Computed values

| Formula | Space group | System | Method | Remark | Overall reaction energy per atom removed [eV] |
|---|---|---|---|---|---|
| fluorinated monoclinic ZrO2(-111), with 18.0 F per nm² | - | reaction Zr* + 4 F* + 4 HCOOH(g) → Zr vacancy + Zr(HCOO)4(g) + 4 HF(g) at a top Zr atom (originally bonded to 6 F; already out on the surface, 6.4 Å from its lattice site), in a rebuilt form of the surface, 1.33 nm² cell | rev-vdW-DF2//r2SCAN+rVV10 | r2SCAN+rVV10 missed its lab check on which materials etch; the last uptake includes an O atom's return to its site; the surface has many rebuilt forms, and lower ones may exist; the surface is metastable, as it has a lower form | 3.05 |
| GaF3(01-12) at its fivefold site | - | reaction Ga* + 3 F* + pyridine(g) → Ga vacancy + GaF3(py)(g) (py = pyridine) at a top Ga atom (originally bonded to 5 F), 2.01 nm² surface cell | ωB97M-V//r2SCAN+rVV10 | not checked against measurements | 2.75 |
| (-111) HfF4 | - | reaction Hf* + 4 F* + 3 HNMe2(g) → Hf vacancy + HfF(NMe2)3(g) + 3 HF(g) at a top Hf atom (originally bonded to 6 F), 1.78 nm² surface cell | ωB97M-V//r2SCAN+rVV10 | r2SCAN+rVV10 missed its lab check on which materials etch | 6.38 |
| bulk ZnF2 crystal | P42/mnm | etch reaction ZnF2(s) + Htfac(g) → ZnF(tfac)(g) + HF(g) (tfac = trifluoroacetylacetonate) | RPBE//r2SCAN+rVV10 | only r2SCAN+rVV10 has a lab check's verdict | 1.06 |
| bulk CaF2 | Fm-3m | etch reaction CaF2(s) + 2 HI(g) → CaI2(g) + 2 HF(g) | rev-vdW-DF2//r2SCAN+rVV10 | only r2SCAN+rVV10 has a lab check's verdict | 3.81 |
| β-ZrF4(100) with one added ZrF4 unit | - | reaction Zr* + 4 F* + 3 CH3COOH(g) → ZrF(CH3COO)3(g) + 3 HF(g) at the added Zr atom (originally bonded to 6 F), 1.54 nm² surface cell | RPBE//r2SCAN+rVV10 | r2SCAN+rVV10 missed its lab check on which materials etch | 0.84 |
| (001) SnF4 | - | reaction Sn* + 4 F* + 2 NMe3(g) → Sn vacancy + SnF4(NMe3)2(g) at a top Sn atom (originally bonded to 6 F), 1.65 nm² surface cell | rev-vdW-DF2//r2SCAN+rVV10 | not checked against measurements | 0.64 |